DFT results

| crystal | system | theory | remark | Cu-O distance in the transition state (breaking bond) [Å] | magnitude of the transition state's imaginary frequency (rigid slab) [cm-1] | net Bader charge on the adsorbate in the transition state [e] | zero-point correction to the forward barrier [eV] |
|---|---|---|---|---|---|---|---|
| reaction Cu(hfac)(vtms)* → Cu(vtms)* + hfac* on Al-terminated θ-CuAl2(001) precovered with 13.7 H per nm² | 1.83 nm² cell, hfac: hexafluoroacetylacetonate, vtms: vinyltrimethylsilane, SiC5H12 | rev-vdW-DF2 | the surface itself rearranges; the layer rearranges into a higher form than its reference, and a lower one may exist; may include a further rebuilding of the surface | 2.44 | 51 | -2.66 | -0.01 |